Computed values

Compound	Symmetry	Method	Theoretical band gap [eV]
TaRuCoCu	Pmmm	DFT (LDA)	0.0